DFT results

When Mg14AgSn (P4/mmm, no. 123) is calculated with DFT-r2SCAN, the shear modulus μ is 19.5 GPa, the modulus of elasticity in tension is 50.8 GPa, the Poisson ratio is 0.30, the calculated density is 2.68 g/cm^3, the K is 43.4 GPa and the universal anisotropic index is 1.1.

When GaSe2 (P1, no. 1) is calculated with r2SCAN+rVV10, the shear modulus μ is 19.5 GPa, the modulus of elasticity in tension is 47.2 GPa, the Poisson ratio is 0.21, the calculated density is 5.08 g/cm^3, the K is 22.9 GPa and the universal anisotropic index is 3.2.

When TiFeSn (Pnma, no. 62) is calculated with DFT-r2SCAN, the shear modulus μ is 58.4 GPa, the modulus of elasticity in tension is 147 GPa, the Poisson ratio is 0.26, the calculated density is 7.35 g/cm^3, the K is 98.2 GPa and the universal anisotropic index is 0.25.

We ran DFT-r2SCAN on ScMg2Au (Cmcm, no. 63) and found that its shear modulus μ is 18.7 GPa, its modulus of elasticity in tension is 51.4 GPa, its Poisson ratio is 0.38, its calculated density is 5.77 g/cm^3, its K is 68.1 GPa and its universal anisotropic index is 23.